Simulation summary

Within DD-PBE0 on r2SCAN geometries, an extra Mo atom in amorphous HfSiO4 (charge +2, Fermi level at mid-gap, mean over cells' lowest sites) (remark: not checked against measurements; a learned potential made the glass) is found to have a solution energy with a gas-phase Mo atom as reference of -4.29 eV.

One H2 molecule in hydrogenated amorphous silicon nitride (SiN:H) with 20% H (modelled as Si44N62H26) (at one cell's lowest site, centred 2.17 Å from the nearest atom of the undisturbed glass, closest contact H to H 2.12 Å) was studied in rev-vdW-DF2 on r2SCAN+rVV10 geometries (remark: not checked against measurements; the glass is a bond-switching model), where its solution energy (relative to the free gas, negative if bound) equals -0.06 eV.

Within PBEsol on r2SCAN geometries, aluminum replacing carbon (AlC) in niobium carbide (NbC) (space group Fm$\bar{3}$m) (remark: not checked against measurements; the ideal crystal is unstable in this method) is found to have a defect formation energy of dissolved Al, carbon chemical potential from diamond, Al from its bulk of 4.50 eV.

Cobalt replacing titanium (CoTi) in titanium nitride (Ti$_2$N) (space group P4$_2$/mnm) was studied in RPBE on r2SCAN geometries (remark: not checked against measurements), where its solution energy of Co relative to bulk Co and bulk Ti equals 2.32 eV.

Within r²SCAN, nickel replacing titanium (NiTi) in titanium nitride (TiN) (space group Fm$\bar{3}$m) (Δμ$_i$ ≤ 0 and vacancy E$_f$ ≥ 0 as the only bounds on the rich limits, no limits from other compounds) (remark: not checked against measurements; may not be converged with the cell's size) is found to have a Ni impurity formation energy in the Ti-rich limit, referenced to bulk Ni of 3.33 eV and a Ni impurity formation energy in the N-rich limit, referenced to bulk Ni of 1.12 eV.

Copper replacing nickel (CuNi) in nickel silicide (NiSi) (space group Pnma) (Δμ$_i$ ≤ 0 and vacancy E$_f$ ≥ 0 as the only bounds on the rich limits, no limits from other compounds) was studied in optB86b-vdW on r2SCAN geometries (remark: not checked against measurements), where its Cu impurity formation energy in the Ni-rich limit, referenced to bulk Cu equals 1.34 eV and its Cu impurity formation energy in the Si-rich limit, referenced to bulk Cu equals 0.36 eV.

an additional molybdenum atom in the amorphous AlN matrix (charge state +1, E$_F$ at midgap, averaged over the lowest-energy site of each cell) was studied in PBEsol on r2SCAN geometries (remark: not checked against measurements; a learned potential made the glass), where its solution energy relative to bulk Mo equals 3.20 eV and its solution energy with a gas-phase Mo atom as reference equals -3.92 eV.

Within PBEsol on r2SCAN geometries, Al on Nb's site in Nb4N3 (space group I4/mmm) (the lowest of the inequivalent sites, rich limits set by the pure elements or spontaneous vacancies, ignoring other compounds) (remark: not checked against measurements) is found to have an Al impurity formation energy in the Nb-rich limit, referenced to bulk Al of 0.95 eV and an Al impurity formation energy in the N-rich limit, referenced to bulk Al of -1.09 eV.

Ni on Sc's site in Al3Sc (space group Pm-3m) (rich limits set by the pure elements or spontaneous vacancies, ignoring other compounds) was studied in RPBE on r2SCAN geometries (remark: not checked against measurements), where its Ni impurity formation energy in the Al-rich limit, referenced to bulk Ni equals -0.07 eV and its Ni impurity formation energy in the Sc-rich limit, referenced to bulk Ni equals 1.67 eV.

one excess Ga atom in hydrogenated a-SiCN at 39 at.% H (charge state +2, E$_F$ at midgap, averaged over the lowest-energy site of each cell) was studied in DD-PBE0 on r2SCAN geometries (remark: not checked against measurements; the glass is a bond-switching model; charge or spin leaves the guest in some cells; an electronic state is unsure; this method may prefer other sites), where its solution energy with a gas-phase Ga atom as reference equals 1.07 eV.

Within r²SCAN, ruthenium replacing aluminum (RuAl) in Ti-Al compound TiAl$_3$ (space group I4/mmm) (energetically preferred site among the inequivalent ones) (remark: not checked against measurements) is found to have a solution energy of Ru relative to bulk Ru and bulk Al of 0.34 eV.

Within r2SCAN+rVV10 on rescaled r2SCAN geometries, B at a vacancy trap on the Co sublattice of Co-Al compound CoAl (space group Pm$\bar{3}$m) (B with 8 Al and 6 Co neighbors, incl. vacancy formation, μ_B from B$_2$H$_6$ with H$_2$ released, μ_Co from pure Co) (remark: not checked against measurements; run without spin, though r2SCAN would give the crystal moments) is found to have a solution energy E$_{sol}$ excluding zero-point energy of 3.03 eV and an energy of solution corrected for zero-point vibrations using r2SCAN frequencies of 2.64 eV.